Task: estimate the r²SCAN + Boltzmann transport result for Ti5Si3 [P63/mcm] (remark: this method missed its lab check).
Answer: a-axis phonon-limited resistivity at 295 K 60.8 μΩ cm, phonon-limited electrical resistivity along c at 295 K 30.2 μΩ cm and orientationally averaged phonon-limited resistivity at 295 K 45.5 μΩ cm

Task: estimate the PBEsol + Boltzmann transport result for CuBe [Pm-3m] (remark: the same calculation in r2SCAN missed its lab check).
Answer: resistivity due to electron-phonon scattering at 295 K 3.99 μΩ cm, resistivity due to electron-phonon scattering at 373 K 5.36 μΩ cm and resistivity due to electron-phonon scattering at 673 K 10.4 μΩ cm